Calculated properties

Task: estimate the r2SCAN meta-GGA result for Al3As2Sb in I-4m2 (+2% biaxial strain in the (001) plane, other dimensions held).
Answer: calculated bandgap energy 1.5 eV